Computed values

crystal; symmetry; case; theory; remark; result
LaAl2Ge2; P-3m1; +1.5% biaxial strain parallel to (0001); PET-MAD-S 1.6 (machine-learned potential); without LO-TO splitting; highest optical phonon frequency at Γ 278 1/cm
Na2S; P63/mmc; -; DFT-HSE06; -; calculated direct gap Eg,dir 2.663 eV
MgZnO2; R-3m; -; DFT-PBEsol; -; relative energy E_rel (reference: C2/m ordering) 3.660 meV per atom
Al2B3N3P2; Cm; at p = 20 GPa; DFT-r2SCAN; doubtful; me* 0.59 m0
ZrTi3O8; Pm; -; rigid-ion Morse (force field); -; mean atomic volume 17.9 Å³ per atom
LiTlSnSb2; P-4m2; -; SCAN; -; density of states N(E) averaged over approximately EF ± 0.2 eV 0.301 states/eV per atom
AgCu2Sn; P-6m2; +0.8% biaxial strain in the (0001) plane; rSCAN; -; "density of states N(E) averaged over approximately EF ± 0.2 eV 0.397 states/eV per atom; avg. Fermi velocity vF 9.745 10⁵ m/s"
AgAuY2O4; P-6m2; -; MACE-MPA-0 (machine-learned potential); -; bulk modulus 105 GPa